DFT results

crystal & symmetry & theory & density of states within about 0.4 eV of the Fermi level [states/eV per atom] \\
\hline
Hf4 Se8 Te2 Ti1 & P3m1, No. 156 & HSE & 0.160 \\
ScSb2 & P4/nmm & HSE & 0.466 \\